crystal, case, method, remark, result
Al2O3 on In3GaZn2O8 (both amorphous), added F atom (bonded to 2 Al at 1.78 to 1.87 Å with an angle of 132°; 1.8 Å into the amorphous Al2O3 from the interface) at an O vacancy with added F (charge +1; 1.8 Å into the amorphous Al2O3 from the interface) in a stack, HSE06 ΔSCF, atoms' shifts narrowly missed their lab check; one small model of the interface; includes a wider rearrangement of the stack, "core-level F 1s binding energy (on a scale that puts the mean O 1s line of the amorphous Al2O3 at 531 eV, calibrated to one measured line of each element) 687.00 eV"
"bare, distorted (100) surface of cubic TaN", "F atom (bonded to C; F-C 1.35 Å; one of 2 alike) of intact adsorbed hexafluorobutadiene, coverage 0.65 per nm²", PBEsol ΔSCF on r2SCAN+rVV10 geometries, "its lab check passed, but had no case like this; the thin slab distorts; the surface is metastable, as it has a lower form; the slab is probably too thin, so it may be 0.4 eV off; at best metastable, as a reacted form is lower", BE(F 1s) relative to the Fermi edge with single-line experimental calibration 687.17 eV
HfO2 on InGa3Zn2O8 (both amorphous), added F atom (bonded to 1 Zn at 2.09 Å and 2 Hf at 2.19 to 2.52 Å; 0.2 Å into the amorphous HfO2 from the interface) at an O vacancy with added 2 F (charge 0; 1.4 Å into the amorphous HfO2 from the interface) in a stack, HSE06 ΔSCF, atoms' shifts narrowly missed their lab check; one small model of the interface; includes a wider rearrangement of the stack, "core-level F 1s binding energy (on a scale that puts the mean O 1s line of the amorphous HfO2 at 531 eV, calibrated to one measured line of each element) 685.49 eV"
bare monoclinic HfO2(001), "F atom (bonded to Si) of intact adsorbed SiF4, coverage 0.95 per nm²", r2SCAN ΔSCF on r2SCAN+rVV10 geometries, "its lab check passed, but had no case like this; the surface is metastable, as it has a lower form; at best metastable, as a reacted form is lower; a bond of the surface opens", "F 1s BE (vs. E_vac of the adsorbate-free surface, one-point calibration to experiment) 692.81 eV"
clean (100) surface of copper, "F atom (bonded to 2 Cu of the surface; one of 2 alike) of reacted NF3 (split into FN (on Cu) and 2 × F (on Cu)), coverage 0.99 per nm²", PBEsol ΔSCF on r2SCAN+rVV10 geometries, "its lab check passed, but had no case like this; other products may be lower", BE(F 1s) relative to the Fermi edge with single-line experimental calibration 682.90 eV
"AlN(0001), with three F for every four top Al atoms", "surface F atom (bonded to Al; accepting an H bond from O; 0.1 Å below the adsorbate-free surface's top heavy atom) beside intact adsorbed acetylacetone (enol), coverage 1.00 per nm²", r2SCAN ΔSCF on r2SCAN+rVV10 geometries, "its lab check passed, but had no case like this; the slab has an unscreened polarization field; the slab's own field lowers the top's lines by roughly 0.55 eV against the substrate's; a bond of the surface opens", "F 1s BE (vs. E_vac of the adsorbate-free surface, one-point calibration to experiment) 691.51 eV"
clean (001)-oriented C54 TiSi2 surface, "F atom (bonded to Ti of the surface; one of 3 alike) of reacted SF4 (split into S (on Si and Ti), 3 × F (on Ti) and F (on Si and Ti)), coverage 0.64 per nm²", RPBE ΔSCF on r2SCAN+rVV10 geometries, "its lab check passed, but had no case like this; the thin slab distorts; the surface is metastable, as it has a lower form; other products may be lower", BE(F 1s) relative to the Fermi edge with single-line experimental calibration 683.67 eV
clean MgO(100), "F atom (bonded to 2 Mg of the surface) of reacted XeF2 (split into Xe (with no bond to the surface) and 2 × F (on Mg)), coverage 0.71 per nm²", HSE06 ΔSCF on r2SCAN+rVV10 geometries, "its lab check passed, but had no case like this; other products may be lower", "F 1s BE (vs. E_vac of the adsorbate-free surface, one-point calibration to experiment) 687.56 eV"
W(110)-(2×1) with 0.5 ML of O in threefold hollow sites, "F atom (in F5Mo; bonded to Mo, and to W of the surface; one of 2 alike) of reacted MoF6 (split into F5Mo (on O and W) and F (on W)), coverage 0.88 per nm²", PBEsol ΔSCF on r2SCAN+rVV10 geometries, "its lab check passed, but had no case like this; other products may be lower", BE(F 1s) relative to the Fermi edge with single-line experimental calibration 684.63 eV
clean hexagonal La2O3(0001), "F atom (in F5Mo; bonded to Mo, and to 2 La of the surface; F-Mo 1.93 Å, F-surface La 2.84 to 2.87 Å; one of 2 alike) of reacted MoF6 (split into F5MoO (with O from the slab, on La) and F (on La)), coverage 0.83 per nm²", r2SCAN ΔSCF on r2SCAN+rVV10 geometries, "its lab check passed, but had no case like this; other products may be lower; a little less sure, as it converged slowly", "F 1s BE (vs. E_vac of the adsorbate-free surface, one-point calibration to experiment) 690.88 eV"
"Cl/Si0.5Ge0.5(100)-(2×1) with two Cl per dimer, one on each atom", "F atom (bonded to Si of the surface; one of 3 alike) of reacted ClF3 (split into Cl (on Si) and 3 × F (on Si)), coverage 0.82 per nm²", r2SCAN ΔSCF on r2SCAN+rVV10 geometries, one random arrangement of the alloy; other products may be lower, "F 1s BE (vs. E_vac of the adsorbate-free surface, one-point calibration to experiment) 691.90 eV"
bare InP(110), "F atom (in F5W; bonded to W; F-W 1.90 Å; one of 4 alike) of the adsorbed product of the step WF6 → WF5* + F*, coverage 0.68 per nm²", HSE06 ΔSCF on r2SCAN+rVV10 geometries, "its lab check passed, but had no case like this; the product may have lower forms; less sure, as electrons probably drifted into a level that the hole pulls down", "F 1s BE (vs. E_vac of the adsorbate-free surface, one-point calibration to experiment) 690.26 eV"
Mo(110)-(2×1) with 0.5 ML of O in threefold hollow sites, "F atom (bonded to C) of intact adsorbed CF2, coverage 0.89 per nm²", RPBE ΔSCF on r2SCAN+rVV10 geometries, "its lab check passed, but had no case like this", BE(F 1s) relative to the Fermi edge with single-line experimental calibration 685.67 eV
TiN(111) with a complete NH monolayer at the would-be N positions, "F atom (bonded to B; accepting an H bond from N; one of 3 alike) of intact adsorbed BF3, coverage 1.08 per nm²", RPBE ΔSCF on r2SCAN+rVV10 geometries, "its lab check passed, but had no case like this; an idealized termination", BE(F 1s) relative to the Fermi edge with single-line experimental calibration 685.61 eV
α-quartz SiO2(0001) with 9.7 geminal silanols per nm², "F atom (bonded to Si; one of 2 alike) of intact adsorbed SiF2, coverage 0.70 per nm²", r2SCAN ΔSCF on r2SCAN+rVV10 geometries, "its lab check passed, but had no case like this", "F 1s BE (vs. E_vac of the adsorbate-free surface, one-point calibration to experiment) 691.29 eV"
HfO2 film on the Ge(001) substrate, added F atom (bonded to 1 Ge at 1.82 Å and 1 Hf at 2.43 Å with an angle of 156°; 0.7 Å into the amorphous HfO2 from the interface) at a Ge dangling bond (backed by three Ge) with added F (charge 0; at the interface) in a stack, HSE06 ΔSCF, atoms' shifts narrowly missed their lab check; one small model of the interface, "F 1s peak position in binding energy (zero at the Ge VBM, one-point experimental calibration) 684.68 eV"